Relaxed structures from a DFT study of these cases:
- an O vacancy with added N near the interface of amorphous Al2O3 on amorphous In3GaZn2O8
- an O vacancy near the interface of amorphous Al2O3 on amorphous In3GaZn2O8

They can include metastable forms and reference structures, such as a clean host or a free molecule. Learned potentials proposed many of the starting structures, and made any amorphous part.

A periodic cell (Al52Ga10In30NO157Zn20, charge +4, net moment 1 μB), relaxed in HSE06:
270
Lattice="11 0 0 0 11 0 0 0 26.1985" pbc="T T T"
O 0.365 10.223 0.186
In 8.396 3.567 0.303
O 7.553 9.481 0.317
In 2.635 3.847 0.54
O 5.629 7.195 0.646
Zn 6.858 0.239 0.741
Zn 3.58 0.571 0.686
Ga 5.788 5.304 1.023
O 9.354 5.259 1.027
In 3.566 7.614 1.042
O 1.408 7.879 1.128
O 6.057 3.245 1.153
In 0.226 6.122 1.157
In 9.397 9.213 1.165
Zn 0.068 2.528 1.504
O 3.92 5.275 1.496
O 3.343 9.87 1.608
O 9.204 2.394 1.824
Zn 1.425 9.92 1.867
O 3.427 2.166 1.976
O 1.113 4.084 2.088
O 5.963 0.21 2.486
O 0.916 0.958 2.559
O 6.605 5.628 2.743
Zn 8.551 5.773 2.7
O 9.294 7.659 2.651
In 5.541 2.203 2.802
O 9.001 10.595 2.752
O 4.137 7.602 3.09
Zn 4.049 4.854 3.378
O 0.806 6.62 3.376
In 4.458 9.774 3.354
Ga 2.43 1.629 3.472
Ga 10.502 0.244 3.558
Zn 8.939 2.696 3.674
O 0.449 9.586 3.663
Ga 10.577 7.9 3.891
O 9.491 4.537 4.042
In 0.77 4.623 4.054
In 6.091 7.097 4.136
O 7.268 1.939 4.2
Zn 2.597 7.173 4.216
O 6.194 9.116 4.237
O 3.482 0.36 4.326
O 4.91 3.451 4.331
In 7.442 10.745 4.323
O 1.762 2.785 4.73
O 2.758 5.298 4.756
O 10.149 1.404 4.936
O 2.852 8.708 5.342
O 7.854 6.687 5.514
Zn 1.164 9.495 5.526
O 10.719 7.862 5.727
In 6.083 2.477 5.839
O 8.772 9.992 5.84
O 4.955 6.766 5.899
In 9.114 5.025 6.024
O 6.258 0.386 6.136
O 0.27 4.729 6.117
Zn 4.131 0.231 6.154
Zn 0.386 2.546 6.183
In 2.987 3.883 6.27
O 4.193 2.167 6.621
O 7.414 3.85 6.865
In 8.904 8.167 6.881
In 9.712 0.402 7.002
Zn 0.466 6.452 7.005
Zn 6.472 6.61 6.994
O 0.656 10.557 7.02
In 3.792 8.02 7.079
O 9.826 2.444 7.521
O 1.732 2.73 7.639
O 4.325 10.006 7.636
N 6.798 4.786 7.729
O 9.568 6.183 7.723
O 1.69 7.649 7.889
O 7.049 8.285 7.904
O 3.898 4.486 8.084
In 6.474 10.618 8.113
Ga 0.795 9.324 8.345
O 8.438 0.285 8.688
In 3.923 2.39 8.679
O 10.066 8.829 8.721
O 6.054 1.69 8.849
In 8.083 2.465 8.91
O 7.022 4.486 8.941
O 4.342 7.606 9.089
In 0.349 2.879 9.186
Zn 9.41 5.558 9.571
O 3.357 0.782 9.796
O 10.986 0.916 9.838
In 3.929 9.786 9.815
In 4.232 5.287 9.923
Zn 1.841 7.361 9.889
In 6.44 7.852 9.893
O 1.763 9.415 9.906
O 9.545 3.708 9.983
O 6.027 9.882 10.096
Ga 9.894 8.051 10.398
O 1.691 3.767 10.489
O 8.34 7.042 10.451
Zn 1.644 0.351 10.566
O 4.446 3.233 10.627
O 0.075 6.629 10.557
In 9.346 0.283 10.882
Zn 5.856 1.766 10.878
O 7.902 1.78 10.996
O 5.704 6.235 11.046
O 2.839 6.359 11.144
Ga 2.913 2.865 11.638
O 9.785 9.414 11.633
O 3.777 9.386 11.984
In 1.209 5.235 12.059
O 2.062 1.326 12.178
In 9.013 3.111 12.156
Zn 7.673 6.502 12.28
In 4.407 7.281 12.339
O 5.425 1.105 12.622
O 6.251 8.265 12.672
Zn 5.545 10.176 12.724
O 10.721 3.932 12.772
O 7.821 4.677 12.778
O 9.999 1.127 12.909
O 2.906 4.162 12.895
Ga 9.928 8.897 13.435
Ga 0.785 1.327 13.48
O 8.687 7.554 13.624
In 2.476 9.344 13.632
O 0.625 8.276 13.732
O 3.386 7.455 14.04
Ga 5.957 1.935 14.151
O 0.884 5.608 14.154
O 7.822 2.359 14.289
O 5.696 3.757 14.345
Al 7.479 4.21 14.441
Zn 3.866 4.364 14.459
O 1.327 10.859 14.453
Al 10.976 4.167 14.559
In 7.054 8.395 14.636
O 6.332 10.353 14.621
O 0.838 2.629 14.727
O 9.45 9.941 14.898
Al 0.726 7.068 15.033
In 9.153 1.023 15.24
O 9.323 4.413 15.269
O 7.213 5.7 15.459
O 3.07 9.358 15.686
O 5.284 1.517 15.877
O 4.01 5.732 15.928
O 10.188 7.243 15.926
Al 3.616 7.609 15.893
O 5.575 7.651 15.983
Al 8.883 6.033 16.088
O 3.003 3.471 16.237
Al 1.803 10.477 16.193
O 1.913 6.901 16.273
Al 6.123 10.992 16.25
Al 9.743 8.943 16.39
Al 1.22 2.568 16.512
Al 5.695 5.837 16.488
O 0.578 4.319 16.591
Al 2.318 5.156 16.631
O 8.057 8.383 16.64
O 10.331 2.025 16.713
O 7.789 0.383 16.762
O 2.049 1.068 16.827
Al 4.545 2.816 16.917
O 0.296 9.697 16.911
Al 9.699 3.615 17.292
O 5.692 4.158 17.276
O 5.489 9.822 17.392
Al 6.503 8.256 17.525
O 8.864 5.213 17.659
O 8.004 2.904 17.786
O 3.84 7.738 17.863
O 6.564 6.404 18.022
Al 7.224 4.46 18.167
O 2.589 10.231 18.215
Al 7.878 1.241 18.314
O 4.174 1.974 18.399
O 2.416 5.278 18.384
Al 4.077 9.391 18.351
O 1.395 2.62 18.613
Al 0.84 9.625 18.644
Al 2.514 1.098 18.659
Al 2.651 6.942 18.896
O 10.222 3.546 19.113
O 6.452 0.631 19.177
Al 1.114 4.363 19.221
O 1.294 8.004 19.156
O 10.138 9.133 19.239
O 9.301 0.911 19.325
O 6.804 8.572 19.262
Al 10.858 1.872 19.422
O 0.792 0.255 19.473
O 0.064 5.76 19.568
Al 7.201 6.851 19.716
Al 5.023 1.565 19.93
O 7.474 4.754 19.911
Al 9.408 5.083 19.937
Al 10.648 7.48 19.923
O 8.916 6.851 20.003
O 4.517 9.405 20.136
Al 9.451 10.389 20.236
Al 6.362 10.034 20.299
O 3.305 0.914 20.389
O 3.442 6.785 20.471
O 5.837 2.89 20.922
O 1.946 4.27 20.857
O 5.928 6.448 20.893
O 7.959 10.244 21.076
O 0.468 1.961 21.163
Al 4.804 7.815 21.244
Al 6.095 4.697 21.306
Al 0.955 0.244 21.372
O 5.528 0.413 21.397
O 2.053 9.866 21.54
Al 3.764 10.514 21.475
Al 2.961 5.535 21.601
O 0.096 7.52 21.642
O 9.726 4.744 21.682
O 10.412 10.474 21.689
O 6.141 8.835 21.963
Al 1.409 3.098 22.05
Al 6.423 1.762 22.218
O 4.373 4.65 22.228
Al 1.676 8.194 22.37
Al 0.107 5.824 22.501
O 3.614 8.291 22.546
Al 7.562 9.548 22.642
O 8.115 2.21 22.658
O 1.886 6.354 22.708
O 7.139 4.831 22.817
Al 8.698 3.939 22.865
O 2.794 2.455 22.986
O 0.652 4.093 23.212
O 3.937 10.925 23.314
O 0.982 0.496 23.406
Al 10.464 10.054 23.381
Al 4.159 3.446 23.5
O 9.003 8.924 23.471
O 7.039 0.034 23.619
O 5.592 2.404 23.672
Al 2.618 0.917 23.848
O 0.735 8.867 23.868
O 10.184 6.033 23.995
Al 8.345 1.273 24.186
Al 6.589 5.78 24.224
O 5.055 6.5 24.157
Al 4.156 7.95 24.169
Al 5.382 10.818 24.328
O 9.789 0.338 24.518
O 9.267 3.611 24.526
Al 9.343 7.452 24.473
Al 10.988 4.132 24.81
O 7.628 7.12 24.834
O 5.399 9.126 24.822
Al 0.448 0.784 25.276
O 4.081 3.47 25.289
O 2.84 8.142 25.318
O 2.278 0.892 25.536
Al 5.752 2.66 25.572
O 6.629 4.629 25.582
Al 1.043 8.57 25.618
O 7.495 1.818 25.651
O 5.209 0.817 25.807
O 0.264 2.504 25.76
O 1.152 5.045 25.822
Al 6.577 8.21 25.785
O 10.263 7.893 25.94

A periodic cell (Al52Ga10In30O158Zn20), relaxed in r2SCAN:
270
Lattice="11 0 0 0 11 0 0 0 26.1985" pbc="T T T"
O 0.418 10.183 0.139
In 8.353 3.571 0.314
O 7.541 9.491 0.275
In 2.592 3.8 0.549
O 5.626 7.149 0.627
Zn 3.59 0.479 0.734
Zn 6.87 0.25 0.803
Ga 5.769 5.254 1.033
O 9.255 5.301 1.012
O 5.992 3.209 1.144
In 3.539 7.514 1.065
O 1.382 7.831 1.117
In 9.393 9.191 1.149
In 0.169 6.088 1.205
O 3.887 5.249 1.441
Zn 0.03 2.509 1.513
O 3.32 9.768 1.629
O 9.168 2.363 1.782
O 3.358 2.128 1.931
Zn 1.392 9.834 1.886
O 1.04 4.089 2.074
O 5.863 0.174 2.465
O 0.857 0.916 2.5
O 9.243 7.658 2.628
O 8.95 10.623 2.642
In 5.42 2.201 2.831
O 6.552 5.554 2.763
Zn 8.518 5.756 2.768
O 4.091 7.401 3.128
Ga 2.351 1.594 3.432
Zn 4.159 5.111 3.413
O 0.698 6.643 3.398
Ga 10.444 0.2 3.537
In 4.345 9.628 3.454
Zn 8.903 2.687 3.649
O 0.404 9.556 3.649
O 9.476 4.494 4.017
Ga 10.429 7.894 3.982
O 7.212 1.921 4.08
In 0.709 4.63 4.068
Zn 2.462 7.186 4.224
O 6.152 9.037 4.218
In 7.367 10.712 4.229
O 3.419 0.351 4.285
In 6.25 7.015 4.316
O 4.819 3.526 4.37
O 1.724 2.77 4.687
O 2.698 5.331 4.732
O 10.124 1.434 4.861
O 8.118 6.723 5.274
O 2.982 8.738 5.272
Zn 1.227 9.476 5.501
O 8.829 9.953 5.623
In 6.141 2.429 5.818
O 10.78 7.937 5.787
O 6.212 0.323 6.032
O 5.091 6.565 6.009
Zn 4.084 0.212 6.109
In 3.095 3.819 6.109
O 0.203 4.739 6.133
In 9.017 4.943 6.071
Zn 0.4 2.623 6.171
O 4.214 2.095 6.605
In 9.711 0.415 6.814
O 7.316 3.848 6.788
In 8.77 8.135 6.811
Zn 0.44 6.459 7.027
O 0.692 10.601 6.958
Zn 5.844 5.189 7.08
In 3.951 7.983 7.062
O 9.863 2.491 7.453
O 1.822 2.785 7.592
O 4.274 10.039 7.638
O 9.533 6.251 7.716
O 1.754 7.674 7.814
O 7.067 8.622 7.884
O 4.136 4.512 7.955
In 6.445 10.662 8.065
Ga 0.812 9.331 8.276
O 8.408 0.414 8.475
In 3.892 2.429 8.659
In 8.015 2.696 8.739
O 6.036 1.742 8.813
O 10.076 8.963 8.789
O 6.478 5.685 8.854
In 0.363 2.82 9.101
O 4.363 7.651 9.138
O 7.341 4.69 9.517
Zn 9.172 5.543 9.487
Zn 2.121 7.406 9.795
In 6.55 7.828 9.751
O 1.798 9.459 9.837
In 3.928 9.883 9.787
O 3.315 0.92 9.946
O 10.971 0.916 9.89
O 9.677 3.732 9.99
In 4.574 5.322 9.963
O 6.032 9.932 10.181
In 9.182 0.07 10.428
O 1.803 3.58 10.395
Ga 10.084 8.031 10.405
O 0.352 6.71 10.517
O 8.476 7.128 10.514
O 4.555 3.294 10.617
Zn 1.577 0.289 10.656
O 7.996 1.765 10.912
Zn 6.006 1.917 10.86
O 3.039 6.317 11.1
O 5.876 6.4 11.306
Ga 3.027 2.696 11.586
O 9.917 9.459 11.631
In 1.357 5.176 11.736
O 3.663 9.428 11.932
In 9.186 3.105 12.057
Zn 7.719 6.406 12.24
O 2.062 1.243 12.277
Zn 5.554 10.317 12.333
In 4.453 7.419 12.391
O 5.335 1.188 12.534
O 10.754 4.342 12.736
O 2.802 4.029 12.842
O 7.863 4.561 12.759
O 6.175 8.591 12.781
O 10.017 1.421 13.209
Ga 9.919 8.822 13.394
Ga 0.83 1.368 13.607
O 8.609 7.529 13.613
In 2.424 9.384 13.617
O 0.607 8.154 13.77
O 3.317 7.498 14.047
Ga 5.903 1.737 14.204
O 5.514 3.639 14.239
Al 7.231 4.105 14.32
O 7.686 2.364 14.447
Al 0.063 4.211 14.449
Zn 3.727 4.326 14.426
O 1.238 10.834 14.527
In 7.095 8.688 14.608
O 6.407 10.698 14.672
O 0.909 2.727 14.811
O 1.248 5.434 14.809
O 9.407 9.904 14.842
In 9.152 1.073 15.228
Al 0.783 7.079 15.175
O 9.56 4.397 15.365
O 7.212 5.537 15.434
O 3.127 9.44 15.674
O 3.99 5.778 15.862
O 10.165 7.231 15.943
Al 3.656 7.678 15.878
O 5.615 7.682 15.91
O 5.23 1.565 16.004
Al 8.902 5.939 16.02
Al 1.818 10.484 16.231
O 2.958 3.512 16.276
Al 6.169 0.109 16.369
Al 5.684 5.852 16.428
Al 9.725 8.956 16.364
Al 2.246 5.235 16.534
O 1.954 7.118 16.466
Al 1.218 2.585 16.61
O 8.027 8.486 16.629
O 7.868 0.379 16.84
O 10.363 2.001 16.764
O 2.071 1.08 16.856
O 0.285 9.699 16.922
Al 4.485 2.876 16.965
O 0.589 4.273 17.102
Al 9.747 3.632 17.293
O 5.651 4.198 17.281
O 5.499 9.858 17.392
Al 6.484 8.268 17.494
O 8.845 5.22 17.654
O 7.994 2.909 17.778
O 3.959 7.775 17.873
O 6.569 6.431 17.971
Al 7.216 4.464 18.122
O 2.586 10.225 18.23
O 2.513 5.308 18.331
Al 7.916 1.269 18.357
Al 4.101 9.426 18.36
O 4.151 2.019 18.459
Al 2.514 1.093 18.703
O 1.404 2.55 18.723
Al 0.825 9.615 18.658
Al 2.679 6.972 18.807
Al 1.095 4.387 19.002
O 6.452 0.64 19.175
O 10.152 3.503 19.169
O 1.31 8.009 19.169
O 6.806 8.58 19.248
O 10.125 9.113 19.249
O 9.297 0.909 19.399
O 0.771 0.217 19.523
Al 10.851 1.875 19.483
O 0.041 5.76 19.488
Al 7.197 6.848 19.678
O 7.444 4.757 19.879
Al 9.405 5.058 19.908
Al 10.646 7.455 19.899
Al 5.026 1.567 19.95
O 8.903 6.838 20.014
O 4.527 9.415 20.144
Al 6.371 10.03 20.295
Al 9.461 10.368 20.26
O 3.31 0.891 20.422
O 3.433 6.816 20.433
O 1.895 4.289 20.782
O 5.858 2.876 20.926
O 5.924 6.449 20.867
O 7.96 10.227 21.09
O 0.442 1.928 21.224
Al 4.797 7.804 21.23
Al 6.095 4.693 21.273
Al 0.949 0.22 21.415
O 5.543 0.401 21.405
Al 2.939 5.525 21.51
O 2.053 9.84 21.543
Al 3.766 10.489 21.499
O 0.095 7.49 21.62
O 9.724 4.729 21.662
O 10.41 10.435 21.724
Al 1.411 3.119 21.998
O 6.138 8.814 21.968
Al 6.427 1.749 22.234
O 4.353 4.636 22.155
Al 1.677 8.168 22.351
Al 0.105 5.8 22.483
O 3.62 8.286 22.543
O 8.122 2.189 22.66
O 1.898 6.329 22.677
Al 7.553 9.531 22.655
O 7.138 4.818 22.794
O 2.791 2.455 22.948
Al 8.704 3.926 22.855
O 0.656 4.081 23.201
O 3.945 10.919 23.322
O 1.012 0.455 23.431
Al 10.463 10.017 23.415
Al 4.146 3.468 23.473
O 8.992 8.901 23.479
O 7.033 0.019 23.629
O 5.58 2.417 23.658
Al 2.641 0.937 23.861
O 0.738 8.819 23.851
O 10.147 6.013 23.954
O 5.024 6.431 24.103
Al 8.354 1.265 24.207
Al 6.574 5.748 24.214
Al 4.146 7.894 24.165
Al 5.38 10.775 24.356
O 9.798 0.321 24.531
O 9.268 3.577 24.518
Al 9.316 7.419 24.47
Al 10.994 4.088 24.808
O 7.598 7.096 24.822
O 5.389 9.073 24.809
Al 0.485 0.751 25.297
O 4.044 3.461 25.257
O 2.833 8.081 25.308
O 2.318 0.894 25.552
O 7.471 1.804 25.647
Al 5.711 2.638 25.569
O 6.603 4.585 25.555
Al 1.046 8.516 25.609
O 5.188 0.792 25.803
O 0.287 2.48 25.752
O 1.112 5.047 25.812
Al 6.572 8.194 25.807
O 10.249 7.873 25.91
